When the elementary step SiClI* → SiI* + Cl* on the NiSi(010) surface is calculated with non-spin-polarized r2SCAN+rVV10//rev-vdW-DF2 (remark: the same calculation in rev-vdW-DF2 missed its lab check; these minima needn't be the lowest), the forward reaction barrier relative to the local minimum directly before the TS is 0.559 eV and the reverse E_a from the product-side minimum next to the TS is 0.396 eV.
When the reaction CH3CH(CH3)OH* → CH3CH(CH3)O* + H* on C54-TiSi2(131) is calculated with non-spin-polarized r2SCAN+rVV10//rev-vdW-DF2 (remark: the same calculation in rev-vdW-DF2 missed its lab check; these minima needn't be the lowest), the forward reaction barrier relative to the local minimum directly before the TS is 0.499 eV and the reverse E_a from the product-side minimum next to the TS is 1.296 eV.
When ring-opening reaction of cyclo[C(O)CCCHCHCH]* to adsorbed CCCHCHCHCO over Ir(100) is calculated with non-spin-polarized r2SCAN+rVV10//rev-vdW-DF2 (remark: the same calculation in rev-vdW-DF2 missed its lab check; these minima needn't be the lowest), the forward reaction barrier relative to the local minimum directly before the TS is 0.777 eV and the reverse E_a from the product-side minimum next to the TS is 0.375 eV.
We ran non-spin-polarized r2SCAN+rVV10//rev-vdW-DF2 on the CHCHCCHCHCHCC* fragmentation step giving CHCCHCHCHCC* + CH* on an Rh(100) slab (remark: the same calculation in rev-vdW-DF2 missed its lab check; these minima needn't be the lowest) and found that its forward reaction barrier relative to the local minimum directly before the TS is 0.891 eV and its reverse E_a from the product-side minimum next to the TS is 1.187 eV.